DFT results

| Compound | Symmetry | System | Method | Remark | Result |
|---|---|---|---|---|---|
| AlTi₃O | Cmcm | (130) face, outermost layer Al, subsurface 3 Ti | r²SCAN | - | Δz of surface Al (positive away from the slab center) 0.06 angstrom |
| SrSeO₃ | P2₁/m | Li interstitial (Liᵢ) | r2SCAN with HSE06 band edges | further charges may be stable | number of unpaired electrons (q = +1) 0.00; number of unpaired electrons (q = 0) 1 |
| K2PdCl4 | P4/mmm | (111) surface, ending in Cl over K2PdCl2, from the bulk band edges | r2SCAN+rVV10 | - | ionization potential (IP) 6.3 eV |
| Y5Ir2 | C2/c | neutral Y vacancy, site 8f at 0.09 0.38 0.92, Y-rich | r²SCAN | - | unrelaxed formation energy E_f 2.76 eV; change in net magnetic moment 0.0 μB |
| stannite ZnCu₂GeSe₄ | I4̄2m | Cr-for-Zn substitution (Cr_Zn) | r2SCAN with HSE06 band edges | - | number of unpaired electrons (q = +1) 3; number of unpaired electrons (q = 0) 4 |
| diamond-cubic Ge | Fd-3m | Sn on Ge's site next to interstitial H | HSE | - | binding energy Eb for p-type limit, EF = Ev (positive if bound) -0.04 eV; binding energy Eb for EF = Ev + Eg/2 (positive if bound) -0.04 eV; binding energy Eb for n-type limit, EF = Ec (positive if bound) 0.05 eV; binding energy Eb for neutral pair from neutral constituents (positive if bound) 0.06 eV |
| YAG (Al₅Y₃O₁₂) | Ia3̄d | O vacancy (V_O) | HSE | further charges may be stable | zero-phonon line for hole capture in charge state +1 3.65 eV; lattice relaxation energy for hole capture by the +1 charge state 1.84 eV; avg. phonon energy (h⁺ capture at q = +1) 52 meV; lower limit on the Huang–Rhys factor for hole capture by a center of charge +1 35.6; classical barrier for nonradiative hole capture in charge state +1 0.45 eV; luminescence band maximum for radiative capture of a hole by the defect with charge +1 1.81 eV |
| GeAs4Se7 | P-3m1 | (10-12) surface, ending in half a plane of GeSe over AsSe, from the bulk band edges | r2SCAN+rVV10 | - | ionization potential (IP) 5.1 eV |
| BaP3 | C2/m | S on P's site, site 8j at 0.08 0.27 0.71 | HSE | further charges may be stable | E(+/-) - E_VBM 0.97 eV; E_CBM - E(+/-) 0.19 eV |
| delafossite InCuO₂ | R3̄m | interstitial O (Oᵢ), under the most favorable growth conditions for the defect | r2SCAN with HSE06 band edges | - | midgap formation energy 0.91 eV |
| AlAg₂Sc | Fm3̄m | (111) face, outermost layer a half-occupied layer of Ag, subsurface Sc | r²SCAN | - | E_vac − EF 3.5 eV |
| Al₂ZnO₄ spinel | - | - | r2SCAN with HSE06 band edges | - | p-type limit of EF − EV 1.84 eV; n-type doping limit below the CBM 0.64 eV |